compound	space group	system	observed	method	remark	result
Li4MgHg2Ge	R3m, No. 160	(11-20) slab, 4.6 Å thin film	-	DFT (PBEsol)	-	mean distance to the nearest neighbour 2.706 Å; distance between the film's outermost nuclei 2.743 Å; shortest distance between two atoms 2.591 Å
PbSe	Cmcm, No. 63	-	PbSe (cubic, Fm-3m): formation enthalpy = -103 kJ/mol, or -0.534 eV/atom	DFT-LDA	doubtful: it includes the strain energy of another functional's geometry	formation energy -0.5 eV/atom
Ag2CuSn	P21/m, No. 11	(010) slab, 6.9 Å thin film	-	r2SCAN meta-GGA	doubtful: it includes the strain energy of another functional's geometry	surface energy 0.7 J/m2
MgZnTe2	P-4m2, No. 115	-	-	DFT (PBE)	-	calculated widest gap near the Fermi level 1.639 eV; calculated gap between filled and empty levels 1.639 eV
alpha-SnO	-	two-dimensional structure, 1 monolayer	-	DFT-LDA	-	formation energy -1.4 eV/atom
BiSbTe3	-	sheet	-	HSE06 hybrid DFT	-	electron affinity 4.4 eV
CuPt-type InGaP2	-	(11-20) slab, 4.1 Å thin film	bulk InGaP2 (CuPt-ordered, R3m): band gap = 1.8 eV (298 K, approximate, spontaneously ordered sample)	DFT (PBE)	-	calculated band gap 1.9 eV
D019 MgCd3	P63/mmc	(0001) surface, 5.1 Å film	-	r2SCAN meta-GGA	doubtful	density of states within about 0.2 eV of the Fermi level 0.387 states/eV per atom
GeSe2	-	neutral Ge vacancy in a sheet, 36-atom cell	-	DFT (PBE)	-	ionization energy 5.1 eV
wurtzite CdTe	P63mc, No. 186	(10-10) slab, 4.0 Å thin film	CdTe (F-43m): ionisation energy = 5.8 eV	DFT (PBEsol)	-	ionization energy 5.3 eV
CoNiCu	P3m1, No. 156	-	-	DFT (PBEsol)	-	lattice constant a 2.462 Å; lattice constant c 6.100 Å; density 9.393 g/cm³; mean distance to the nearest neighbour 2.434 Å; shortest distance between two atoms 2.419 Å
Li7Sn2	Cmmm	neutral Sn vacancy (next to 14 Li), 36-atom cell	-	DFT (PBEsol)	-	density of states within about 0.4 eV of the Fermi level 0.222 states/eV per atom